Simulation summary

With r²SCAN, we obtain for Ba2 Hg2 O12 Tl1 V3 [#142] a mass density of 6.50 g/cm3, an energy above the convex hull of competing phases of 39 meV atom⁻¹ and an E<sub>coh</sub> of 5.01 eV/atom.

With r2SCAN+U+rVV10, we obtain for Pb2Mn3Se3Br4 [C2/m] a mass density of 6.07 g/cm3 and an energy above the convex hull of competing phases of 21 meV atom⁻¹.

With r²SCAN, we obtain for Ca1 Ge1 N2 [#19] a mass density of 4.46 g/cm3 and an E<sub>coh</sub> of 4.67 eV/atom.

Calculations on Al2 Be2 C1 Se3 [#115] with r²SCAN yield a mass density of 3.98 g/cm3, an energy above the convex hull of competing phases of 41 meV atom⁻¹ and an E<sub>coh</sub> of 4.46 eV/atom.

With r²SCAN, we obtain for K2 O6 Sb1 Ta1 [#195] a mass density of 5.26 g/cm3, an energy above the convex hull of competing phases of 33 meV atom⁻¹ and an E<sub>coh</sub> of 5.25 eV/atom.

With rev-vdW-DF2, we obtain for Ta7Nb11Te24 [Pm] a mass density of 8.20 g/cm3, an energy above the convex hull of competing phases of 21 meV atom⁻¹ and an electronic density of states at the Fermi level N(E<sub>F</sub>) of 0.51 per eV per atom.

With r²SCAN, we obtain for Cs2GeCl3F [Pnma] a mass density of 3.34 g/cm3, an energy above the convex hull of competing phases of 32 meV atom⁻¹ and an E<sub>coh</sub> of 3.42 eV/atom.

Calculations on Hg2 O16 Se1 Sm2 W3 [#1] with r2SCAN+rVV10 yield a mass density of 7.04 g/cm3 and an energy above the convex hull of competing phases of 56 meV atom⁻¹.